{"formula": "PtAl2", "sg": "Fm-3m, #225", "case": "dissolved Bi, chemical potentials bounded by the elemental phases or spontaneous vacancy formation, competing compounds not considered", "xc": "optB86b-vdW on r²SCAN geometries", "remark": "the same calculation in r2SCAN missed its lab check", "equilibrium activation energy of diffusion by Al vacancies, from its most stable site (Pt-rich) [eV]": 1.46, "equilibrium activation energy of diffusion by Al vacancies, from its most stable site (Al-rich) [eV]": 4.14}